Computed values

single oxygen vacancy near the interface between (100)-oriented orthorhombic HfO2 and the amorphous SiO2 beneath it, d = 4.6 Å from interface 2 into a-SiO2, local coordination 2 × Si; HSE06 (remark: one site in one model; a metastable level; not converged with the cell's size; this method missed its lab check); defect charge transition energy (+2/+1) above the valence band edge of orthorhombic HfO2: 3.65 eV; EC − ε(+2/+1) for orthorhombic HfO2: 2.38 eV; ε(+2/+1) − E_VBM, a-SiO2: 4.14 eV; trap depth below the conduction band of amorphous SiO2, +2/+1 transition: 3.33 eV
Ni substituting for Al at the (112)[1-10] symmetric tilt grain boundary in θ-CuAl2, segregant areal density 1.21 nm^-2; PBEsol + Landauer transport (remark: the same calculation in r2SCAN missed its lab check on pure metals' clean boundaries; may include another fault beside the boundary; a lower structure may exist; may not be converged); solute-induced increase in specific grain boundary resistance: 0.091 fΩ m²; resistance-area product: 0.606 fΩ m²; average reflection probability R: 38.4 %; Landauer conductance divided by cross-sectional area: 0.6331 ×10¹⁵ S/m²
bare SnO2 rutile (110), etch step CCl4(g) → CCl3 (near the surface, with no covalent bond to it) + Cl (on 1 Sn), where the CCl3 is held as a cation (CCl4 breaking its C-Cl bond), 1.29 nm² slab model; rev-vdW-DF2//r²SCAN+rVV10 (remark: not checked against measurements; sensitive to the slab's thickness; the product is barely a minimum); reaction energy ΔEr (product relative to isolated reactants): -0.38 eV
non-crystalline In–Ga–Zn oxide with [In]:[Ga]:[Zn] = 10:1:1, O atom (bonded to 4 In and 1 Zn at 2.19 to 2.46 Å), quenched sample no. 7, free of defects; HSE06 on r²SCAN geometries (remark: such values missed their lab check; a learned potential made the glass); ¹⁷O C_Q: 0.83 MHz
bixbyite In2O3 in Ia-3, Hf on In's site next to Zn on In's site, charge +1, spin 1/2, on the In site with 6 O at a mean 2.19 Å and the In site with 6 O at a mean 2.19 Å, about C1 symmetry, nucleus: Zn with 6 O at 2.06 to 2.31 Å, part of the defect, 2.08 Å from the atom with the most spin; PBEsol on HSE06 geometries (remark: a lower, rearranged state exists); ⁶⁷Zn quadrupolar coupling constant CQ: 6.77 MHz; net unpaired spin inside the atomic Voronoi polyhedron: 0.056 electrons
a-GaZnO (Ga:Zn = 1:5), O atom (bonded to 4 Zn; 3.12 Å from the defect) at an O vacancy holding one H (charge +1; as H on metal; the missing O was bonded to 5 Zn; nearest metals Zn at 1.9 Å, Zn at 2.3 Å, Zn at 2.3 Å, Zn at 2.4 Å and Zn at 2.7 Å); r2SCAN (remark: such values missed their lab check; a learned potential made the glass); ¹⁷O C_Q: 3.07 MHz; EFG asymmetry parameter η: 0.78
SOCl2 adsorbed on H-terminated Si(111), with one H on each top Si atom, adsorbed as the whole molecule, 0.87 per square nanometre; rev-vdW-DF2//r²SCAN+rVV10 (remark: not checked against measurements; at best metastable, as a reacted form is lower in r2SCAN+rVV10); ΔE_ads (negative means binding): -0.29 eV
a-InZnO (In:Zn = 5:1), O atom (bonded to 3 In and 1 Zn; 3.07 Å from the defect) at an O vacancy holding two H (charge +2; as one H on metal and a hydroxyl; the missing O was bonded to 2 In and 1 Zn; nearest metals Zn at 1.9 Å, In at 2.3 Å, In at 2.5 Å, Zn at 2.7 Å and In at 3.4 Å); r2SCAN (remark: not checked against measurements; a learned potential made the glass; without the cell's charged background, about 0.2 eV higher per unit of positive charge; with the core hole its sign may differ); initial-state O 1s core-level shift (CLS) from the mean O binding energy in the defect-free film: 0.32 eV; O 1s binding energy shift without final-state effects, relative to the same atom in the absence of the defect: 0.01 eV
MgO in Fm-3m, Os on Mg's site, net spin 1 μB at charge +1 and 0 μB at charge 0; r2SCAN (remark: the carrier changes its orbital on the way; from an extrapolated curve; such barriers missed their lab check, and real ones can be far lower); Eb,p (classical, CC diagram, q = 0 before capture): 0.58 eV
gas-phase reaction CpTa(CO)₄ + HCl → TaCl(CO)4 + cyclopentadiene; ωB97X-D3(BJ); r(Ta–C) of the reacting bond in the first reactant: 2.39 Å; Mayer bond index for the Ta-C bond that reacts in the first reactant: 1.89; atomic charge of Ta in the first reactant from Hirshfeld population analysis: 0.17 e; bond distance d(H–Cl) (reactant 2, reacting bond): 1.28 Å; Mayer bond order of the reacting H-Cl bond in the second reactant: 0.99
wurtzite GaN, W substituting for Ga, defect charge +1, total spin 1, approximate point group C3v; PBEsol on HSE06 geometries; integrated spin density summed over all Ga sites: 0.23 electrons; integrated spin density summed over all N sites: 0.43 electrons; integrated spin density summed over all W sites: 1.33 electrons
α-cristobalite SiO2(101) with 4.9 single silanols per nm², O atom (in CH3O3Zn; bonded to 2 O) of the adsorbed product of the step O-ZnMe* + O3 → O-Zn(OOOMe)* (earlier: ZnMe2 binds at O-H and loses Me as CH4), coverage 0.61 per nm²; r²SCAN+rVV10 (remark: the product may have lower forms); min. O-O bond distance: 1.43 Å; longest O–O bond length: 1.46 Å; height z (z = 0 at the top heavy atom of the adsorbate-free surface): 2.7 Å